With r2SCAN+SOC, we obtain for NbPdSi (space group Pnma) (-2.4% biaxial strain in the (010) plane) a theoretical band gap E_g of 0.00 eV.

Calculations on NbGeO4 (space group I-4) with HSE06 yield a theoretical band gap E_g of 0.00 eV.

With OFR2, we obtain for AlGa3Sn4S4 (space group Pm) (at 4.5 GPa) a theoretical band gap E_g of 0.00 eV.

With GW (G₀W₀@HSE06), we obtain for VS2H (space group R3m) a theoretical band gap E_g of 1.96 eV.

With r2SCAN, we obtain for Ge7C (space group Pmm2) (+3% biaxial strain in the (010) plane, other dimensions held) a theoretical band gap E_g of 0.00 eV.

Calculations on Sc2SbTe (space group Pmmn) (on the lattice of Sc2SbSe) with HSEsol yield a theoretical band gap E_g of 0.00 eV.

With HSE06, we obtain for Lu2GeTe (space group I-42d) (on the lattice of In2GeTe) a theoretical band gap E_g of 0.79 eV.

Calculations on Ta3SiC (space group Cmcm) with optB88-vdW yield a theoretical band gap E_g of 0.00 eV.